DFT results

We ran DFT-r2SCAN on yttrium nickel germanide (YNiGe3) (Cmmm, no. 65) and found that its net spin moment is 0.00 Bohr magnetons per atom.